First-principles data

## AlAgSi<sub>3</sub>O<sub>8</sub> (P-1), at T = 300 K
r2SCAN results
grain-interior phonon thermal conductivity parallel to a at 100 nm grain size: 1.9 W/mK

## dwornikite (NiSO<sub>4</sub>·H<sub>2</sub>O), at T = 300 K
r2SCAN+U results
grain-interior phonon thermal conductivity parallel to a at 100 nm grain size: 5.4 W/mK
b-axis lattice thermal conductivity of a single 100 nm grain: 4.4 W/mK
intragrain lattice thermal conductivity along c for a grain size of 100 nm: 4.2 W/mK

## ErCsP<sub>2</sub>O<sub>7</sub> (P2<sub>1</sub>/c), at T = 300 K
r2SCAN results
intragrain lattice thermal conductivity along c for a grain size of 100 nm: 0.94 W/mK

## BaSrC<sub>2</sub>O<sub>6</sub> (C2/c), at T = 300 K
r2SCAN results
grain-interior phonon thermal conductivity parallel to a at 100 nm grain size: 1.3 W/mK
b-axis lattice thermal conductivity of a single 100 nm grain: 1.3 W/mK
intragrain lattice thermal conductivity along c for a grain size of 100 nm: 1.2 W/mK